Calculated properties

Within a thermal average over PBEsol's bands (fitted to HSE06's), rock-salt barium monoxide is found to have an electrons' conductivity mass on HSE06's bands of 0.515 mₑ. Within r2SCAN meta-GGA, the (110) surface of pyrite-type RhSe2 (space group Pa-3) is found to have a surface energy of 0.53 J/m2. Within r2SCAN, intrinsic part, bands filled at 300 K, Nb₂Pd₅Pt₅ (space group C2/m) is found to have a spin Hall conductivity in r2SCAN with the spin along its own flow of 293 ħ/e S/cm and a spin Hall conductivity in r2SCAN of 296 ħ/e S/cm. Within r2SCAN meta-GGA, defect chalcopyrite ZnGa2S4 (space group I-4) is found to have a density of 3.77 g/cm³, an energy above competing phases of -30 meV/atom and a cohesive energy of 3.60 eV/atom. In the lab, ZnGa2S4 (I-4) shows a density of 3.8 g/cm³ (thiogallate). Zn₂SiS₄ (space group I4̄) (temperature: 300) was studied in DFT (PBEsol), where its lattice thermal conductivity along c at 300 K by the Boltzmann equation in PBEsol equals 9.65 W/(m K). Within r2SCAN+rVV10, Li₂SrGeTe₄ (space group I4̄2m) is found to have a lattice thermal conductivity along a at 300 K by the Boltzmann equation in r2SCAN of 1.38 W/(m K), a lattice thermal conductivity along b at 300 K by the Boltzmann equation in r2SCAN of 1.38 W/(m K), a lattice thermal conductivity along c at 300 K by the Boltzmann equation in r2SCAN of 1.12 W/(m K), a free path beyond which half of the heat is carried at 300 K by the Boltzmann equation in r2SCAN of 15.3 nm, a mean lattice thermal conductivity with one isotope of each element at 300 K by the Boltzmann equation in r2SCAN of 1.32 W/(m K) and a share of the heat-carrying phonons' scattering that is by four-phonon collisions at 300 K by the Boltzmann equation in r2SCAN of 11.8 %. Within r2SCANh, koechlinite (Bi₂MoO₆) is found to have a theoretical band gap of 3.17 eV. Experiment gives it a band gap of 2.6 eV. LuWO₄ (space group P2/c) was studied in Boltzmann equation in r2SCAN+U, where its share of the lattice thermal conductivity that is tunnelling between modes at 300 K by the Boltzmann equation in r2SCAN+U equals 4.53 % and its mean width of the phonons, as a share of their frequency, in r2SCAN+U at 300 K equals 2.1 %. SrPdIn₂ (space group Cmcm) was studied in r2SCAN meta-GGA, where its formation energy equals -0.70 eV/atom. Within r2SCAN meta-GGA, the (111) surface plane of ditantalum silicide (Ta₂Si) (space group I4/mcm) is found to have a work function of 4.12 eV. Within r2SCAN+rVV10, YCu2Ge2 (space group I4/mmm) is found to have a formation energy of -0.57 eV/atom. HfAs2 (space group Pnma) was studied in vdW-DF-cx, where its volume equals 18.4 Å³/atom.